{"compound": "cubic ordered Ba0.875Sr0.125", "space_group": "Im-3m", "method": "r²SCAN, from the elastic constants", "longitudinal sound speed of a polycrystal [km/s]": 2.22, "shear sound speed of a polycrystal [km/s]": 1.33, "Debye temperature from the elastic constants [K]": 107}
{"compound": "cubic RbAgTa2O6", "space_group": "Fm-3m", "method": "r²SCAN, from the elastic constants", "longitudinal sound speed of a polycrystal [km/s]": 6.69, "shear sound speed of a polycrystal [km/s]": 3.80, "Debye temperature from the elastic constants [K]": 534}
{"compound": "LaPtCd", "space_group": "P-62m", "method": "r²SCAN, from the elastic constants", "longitudinal sound speed of a polycrystal [km/s]": 3.49, "shear sound speed of a polycrystal [km/s]": 1.65, "Debye temperature from the elastic constants [K]": 192}
{"compound": "tetragonal Ba4GeTe2", "space_group": "I-42d", "method": "r²SCAN, from the elastic constants", "longitudinal sound speed of a polycrystal [km/s]": 3.05, "shear sound speed of a polycrystal [km/s]": 1.76, "Debye temperature from the elastic constants [K]": 169}
{"compound": "orthorhombic NaAgO2", "space_group": "Pnma", "method": "r²SCAN+rVV10, from the elastic constants", "longitudinal sound speed of a polycrystal [km/s]": 4.60, "shear sound speed of a polycrystal [km/s]": 2.49, "Debye temperature from the elastic constants [K]": 342}
{"compound": "hexagonal CsNbMoN4", "space_group": "P6_3", "method": "r²SCAN, from the elastic constants", "longitudinal sound speed of a polycrystal [km/s]": 4.18, "shear sound speed of a polycrystal [km/s]": 2.54, "Debye temperature from the elastic constants [K]": 300}
{"compound": "orthorhombic BaAl2S4", "space_group": "Cccm", "method": "r²SCAN, from the elastic constants", "longitudinal sound speed of a polycrystal [km/s]": 4.66, "shear sound speed of a polycrystal [km/s]": 2.66, "Debye temperature from the elastic constants [K]": 293}
{"compound": "gamma-CuI", "method": "r²SCAN+rVV10, from the elastic constants", "longitudinal sound speed of a polycrystal [km/s]": 3.39, "shear sound speed of a polycrystal [km/s]": 1.62, "Debye temperature from the elastic constants [K]": 179, "lab value": "longitudinal speed of sound 2.797 km/s (zincblende, single crystal, 300 K, Hill average of single-crystal constants, ultrasonic pulse), Debye temperature 181 K (zincblende)"}
{"compound": "orthorhombic BiScO4", "space_group": "Cmmm", "method": "r²SCAN, from the elastic constants", "longitudinal sound speed of a polycrystal [km/s]": 6.30, "shear sound speed of a polycrystal [km/s]": 3.41, "Debye temperature from the elastic constants [K]": 469}
{"compound": "rhombohedral CsZn2(BO3)F2", "space_group": "R32", "method": "r²SCAN, from the elastic constants", "longitudinal sound speed of a polycrystal [km/s]": 3.73, "shear sound speed of a polycrystal [km/s]": 2.05, "Debye temperature from the elastic constants [K]": 227}
{"compound": "LuPaO4", "space_group": "P4/mmm", "method": "r²SCAN, from the elastic constants", "longitudinal sound speed of a polycrystal [km/s]": 5.76, "shear sound speed of a polycrystal [km/s]": 3.03, "Debye temperature from the elastic constants [K]": 424}
{"compound": "monoclinic ZnC2N3", "space_group": "C2/m", "method": "r²SCAN+rVV10, from the elastic constants", "longitudinal sound speed of a polycrystal [km/s]": 4.14, "shear sound speed of a polycrystal [km/s]": 2.05, "Debye temperature from the elastic constants [K]": 223}
{"compound": "cubic Li2HgSn", "space_group": "Fm-3m", "method": "r²SCAN+rVV10, from the elastic constants", "longitudinal sound speed of a polycrystal [km/s]": 2.88, "shear sound speed of a polycrystal [km/s]": 1.40, "Debye temperature from the elastic constants [K]": 152}
{"compound": "LiFe3NiP12", "space_group": "R-3", "method": "r²SCAN, from the elastic constants", "longitudinal sound speed of a polycrystal [km/s]": 8.34, "shear sound speed of a polycrystal [km/s]": 5.08, "Debye temperature from the elastic constants [K]": 698}
{"compound": "monoclinic Zn2GaSbN4", "space_group": "Pc", "method": "r²SCAN, from the elastic constants", "longitudinal sound speed of a polycrystal [km/s]": 6.57, "shear sound speed of a polycrystal [km/s]": 3.61, "Debye temperature from the elastic constants [K]": 515}
{"compound": "orthorhombic IrPS", "space_group": "Pmn2_1", "method": "r²SCAN, from the elastic constants", "longitudinal sound speed of a polycrystal [km/s]": 6.26, "shear sound speed of a polycrystal [km/s]": 3.63, "Debye temperature from the elastic constants [K]": 475}
{"compound": "LiLuMgN2", "space_group": "P3m1", "method": "r²SCAN, from the elastic constants", "longitudinal sound speed of a polycrystal [km/s]": 6.51, "shear sound speed of a polycrystal [km/s]": 4.05, "Debye temperature from the elastic constants [K]": 587}
{"compound": "orthorhombic P5S", "space_group": "Imm2", "method": "r²SCAN, from the elastic constants", "longitudinal sound speed of a polycrystal [km/s]": 4.62, "shear sound speed of a polycrystal [km/s]": 2.86, "Debye temperature from the elastic constants [K]": 300}
{"compound": "V2O5", "space_group": "C2/m", "method": "r²SCAN+rVV10, from the elastic constants", "longitudinal sound speed of a polycrystal [km/s]": 5.34, "shear sound speed of a polycrystal [km/s]": 2.94, "Debye temperature from the elastic constants [K]": 369}
{"compound": "Sr2Y5As4", "space_group": "P-3m1", "method": "PBEsol, from the elastic constants", "longitudinal sound speed of a polycrystal [km/s]": 3.67, "shear sound speed of a polycrystal [km/s]": 1.86, "Debye temperature from the elastic constants [K]": 190}
{"compound": "rhombohedral KLaSe2", "space_group": "R-3m", "method": "r²SCAN+rVV10, from the elastic constants", "longitudinal sound speed of a polycrystal [km/s]": 3.89, "shear sound speed of a polycrystal [km/s]": 2.27, "Debye temperature from the elastic constants [K]": 233}
{"compound": "tetragonal CsBrF", "space_group": "I4/mmm", "method": "r²SCAN, from the elastic constants", "longitudinal sound speed of a polycrystal [km/s]": 2.72, "shear sound speed of a polycrystal [km/s]": 1.38, "Debye temperature from the elastic constants [K]": 142}
{"compound": "monoclinic Pb2SnBr6", "space_group": "C2/m", "method": "r²SCAN+rVV10, from the elastic constants", "longitudinal sound speed of a polycrystal [km/s]": 2.41, "shear sound speed of a polycrystal [km/s]": 1.22, "Debye temperature from the elastic constants [K]": 127}
{"compound": "hexagonal Ba4(O2)Br6", "space_group": "P6_3mc", "method": "r²SCAN+rVV10, from the elastic constants", "longitudinal sound speed of a polycrystal [km/s]": 3.05, "shear sound speed of a polycrystal [km/s]": 1.49, "Debye temperature from the elastic constants [K]": 158}